[r2SCAN+rVV10, from the optical spectrum] Cu1 La2 Sb4 (P-4m2, tetragonal): ħω_p (Drude) = 4.45 eV